Calculated properties

## BaSbO₃ (C2/m)
DFT-LDA results
atomic volume: 15.0 A^3/atom

## Cu₃CaSi₃GeO₁₂ (R3̄)
B3LYP results
atomic volume: 8.8 A^3/atom